Computed values

r²SCAN gives MnPt4 (space group I4/m) a shear modulus of 73 GPa and a Young's modulus (Y) of 199 GPa. r²SCAN predicts that Ga7 Li2 (space group Cm) has a calculated density of 4.92 g/cm^3, a formation energy ΔEcp relative to the most competing phases of -28 meV/atom and an E_coh per atom of 2.79 eV atom⁻¹. an optimally tuned hybrid (PBE-based, with a spin-orbit correction) predicts that As1 Cd2 Ge2 P3 (space group C2) has a calculated direct–fundamental bandgap difference (optimally tuned hybrid functional) of 0.00 eV. r²SCAN predicts that ZrNb2C3 (space group Immm) has a calculated density of 7.35 g/cm^3, a formation energy ΔEcp relative to the most competing phases of 16 meV/atom, an E_coh per atom of 7.67 eV atom⁻¹ and an electronic DOS g(EF) of 0.31 per eV per atom. r²SCAN gives the (010) surface of Ga3BN4 (space group Cm) a specific surface energy of 1.38 J m-2. r²SCAN predicts that As1 Cl4 Cs1 (space group P2_1) has a bulk modulus B0 of 9 GPa. r²SCAN predicts that Ag1 F3 Hg1 (space group R3c) has a calculated density of 8.34 g/cm^3, a formation energy ΔEcp relative to the most competing phases of 36 meV/atom and an E_coh per atom of 2.59 eV atom⁻¹. r²SCAN gives A-site-ordered perovskite NaCu3Ru4O12 a bulk modulus B0 of 237 GPa. r2SCAN+U+rVV10 gives Ca1 Mo2 O4 (space group Fd-3m) a ΔEf of -2.36 eV atom⁻¹. r2SCAN+rVV10 predicts that cubic rubidium calcium fluoride has a calculated density of 3.50 g/cm^3, a formation energy ΔEcp relative to the most competing phases of -7 meV/atom and an E_coh per atom of 4.90 eV atom⁻¹. In experiments on it, the density is 3.429 g/cm³ (cubic perovskite, 298 K, X-ray density). r²SCAN gives Ge1 In4 Sb2 Te1 (space group I-42m) a ΔEf of -0.24 eV atom⁻¹. r²SCAN predicts that Fe7Al12 (space group P-1) has an average volume per atom of 13.5 Å³ per atom. r²SCAN gives a C1 In1 Ti2(10-10) slab (space group P6_3/mmc) a work function φ of 4.06 eV. HSE06 predicts that BaAgSeF (space group P4/nmm) has a calculated lowest direct bandgap of 2.27 eV. BEEF-vdW predicts that LaMgNi4 (space group F-43m) has a net magnetization of 0.00 Bohr magnetons per atom. r²SCAN gives O6 Sn1 Ti2 (space group P-31m) (no spin) a bulk modulus B0 of 209 GPa.